DFT results

Q: What does GGA-PBEsol give for V2CO (R-3m)?
A: The lattice constant a is 2.933 Å, the lattice constant c is 14.61 Å, the density is 5.945 g/cm³, the mean distance to the nearest neighbour is 2.038 Å, the shortest distance from C to its first shell of neighbours is 1.985 Å and the longest distance from C to its first shell of neighbours is 1.985 Å.

Task: estimate the GGA-PBE result for N3NbTiV (P3m1) (+1.6% (11-20) biaxial strain).
Answer: lattice constant a 2.904 Å, lattice constant c 8.355 Å, density 6.437 g/cm³, mean distance to the nearest neighbour 2.145 Å, shortest distance from Ti to its first shell of neighbours 2.173 Å and longest distance from Ti to its first shell of neighbours 2.190 Å

Measurements on MnPt3 (Pm-3m) find a = 3.9 Å (cP4).
Q: What does DFT-LDA give for Cu3Au-type MnPt3?
A: The lattice constant a is 3.838 Å, the density is 18.80 g/cm³ and the mean distance to the nearest neighbour is 2.714 Å.

Task: estimate the GGA-PBE result for HfMnO6Sr2 (P4/mmm) (remark: not the ground state).
Answer: lattice constant a 4.037 Å, lattice constant c 7.891 Å, density 6.515 g/cm³, mean distance to the nearest neighbour 2.113 Å, shortest distance from Hf to its first shell of neighbours 2.019 Å and longest distance from Hf to its first shell of neighbours 2.086 Å

Task: estimate the GGA-PBEsol result for HgTe2Zn (P-4m2).
Answer: lattice constant a 4.434 Å, lattice constant c 6.304 Å, density 6.984 g/cm³ and mean distance to the nearest neighbour 2.683 Å

Task: estimate the GGA-PBEsol result for B4MoW (R-3m) (-0.75% (10-10) biaxial strain).
Answer: lattice constant a 3.002 Å, lattice constant c 41.40 Å, density 10.02 g/cm³, mean distance to the nearest neighbour 1.922 Å, shortest distance from W to its first shell of neighbours 2.197 Å and longest distance from W to its first shell of neighbours 2.367 Å

Task: estimate the GGA-PBE result for SmNi2B2 (C2/c).
Answer: lattice constant a 8.477 Å, lattice constant b 5.417 Å, lattice constant c 6.837 Å and β of the conventional cell 127.0 °

In the lab, unstrained Na2CO3 (C2/m) shows a density of 2.533 g/cm³. In the lab, unstrained Na2CO3 (α, Na2SO4(I) type, P63/mmc) shows a = 5.22, c = 6.75 Å (high-temperature hexagonal phase).
Task: estimate the GGA-PBE result for hexagonal sodium carbonate (+3% (0001) biaxial strain).
Answer: lattice constant a 5.431 Å, lattice constant c 6.159 Å, density 2.238 g/cm³, mean distance to the nearest neighbour 1.721 Å, shortest distance from C to its first shell of neighbours 1.301 Å and longest distance from C to its first shell of neighbours 1.301 Å

Q: What does GGA-PBE give for GeSiO4 (P21212) (at 8 GPa)?
A: The lattice constant a is 4.198 Å, the lattice constant b is 4.658 Å, the lattice constant c is 5.214 Å, the density is 5.365 g/cm³, the mean distance to the nearest neighbour is 1.810 Å and the shortest distance from Si to its first shell of neighbours is 1.782 Å.

Task: estimate the GGA-PBEsol result for HfSe8Sn3 (Cmmm) (pressurized to 2 GPa).
Answer: lattice constant a 10.24 Å, lattice constant b 11.14 Å, lattice constant c 5.142 Å, density 6.606 g/cm³, mean distance to the nearest neighbour 2.768 Å and shortest distance from Se to its first shell of neighbours 2.607 Å

Q: What does GGA-PBEsol give for AlGaInN3 (Cmc2_1) (pressurized to 5 GPa)?
A: The lattice constant a is 3.226 Å, the lattice constant b is 16.92 Å, the lattice constant c is 5.259 Å, the density is 5.865 g/cm³, the mean distance to the nearest neighbour is 1.919 Å and the shortest distance from Al to its first shell of neighbours is 1.862 Å.

Q: What does GGA-PBEsol give for La2MnNiS6 (Fm-3m) (pressurized to 7.5 GPa)?
A: The lattice constant a is 8.838 Å, the density is 5.617 g/cm³, the mean distance to the nearest neighbour is 2.382 Å, the shortest distance from Ni to its first shell of neighbours is 2.192 Å, the longest distance from Ni to its first shell of neighbours is 2.192 Å and the change in volume is -6.283 %.